Calculated properties

indium zinc oxide (amorphous, 1 In per 1 Zn), O atom (bonded to 3 In and 1 Zn at 1.99 to 2.52 Å), defect-free, quenched sample 2 by HSE06 on r²SCAN geometries (remark: such values missed their lab check; a learned potential made the glass) => ¹⁷O quadrupolar coupling constant C_Q -2.86 MHz
Ag diffusion in bulk fcc Cu by PBEsol (remark: the same calculation in r2SCAN missed its lab check) => energy penalty for substitutional occupancy by Ag relative to its most stable state there 0.00 eV, substitutional silver–copper vacancy pair energy relative to the most stable silver state there 1.11 eV